First-principles data

adsorbate-free Ti(0001) surface, ordered monolayer of the amine C4H11N (R-NH2 → RNH2*, R = butyl), 5.39 molecules per nm², 2 per cell / BEEF-vdW on rev-vdW-DF2 geometries (remark: not checked against measurements; r2SCAN+rVV10's magnetism here may be an artefact) / work function Φ of the uncoated substrate 4.53 eV
adsorbate-free Ni(111) surface, ordered monolayer of the alkyne C12H5F17 (R-C≡CH → RCC* + ½ H2, R = 1H,1H,2H,2H-perfluorodecyl), 2.75 molecules per nm², 1 per cell / optB88-vdW on rev-vdW-DF2 geometries (remark: not checked against measurements; noisy by about 0.05 eV) / work function Φ of the uncoated substrate 5.38 eV
adsorbate-free Al(111) surface, ordered monolayer of the phosphonic acid C12H27O3P (R-PO(OH)2 → RPO3* + H2, R = dodecyl), 4.84 molecules per nm², 1 per cell / optB88-vdW on rev-vdW-DF2 geometries (remark: not checked against measurements; noisy by about 0.05 eV) / work function Φ of the uncoated substrate 4.26 eV
adsorbate-free Ru(101̄0) surface, ordered monolayer of the carboxylic acid C9H18O2 (R-COOH → RCOO* + ½ H2, R = octyl), 4.36 molecules per nm², 1 per cell / optB88-vdW on rev-vdW-DF2 geometries (remark: not checked against measurements; noisy by about 0.05 eV) / work function Φ of the uncoated substrate 5.05 eV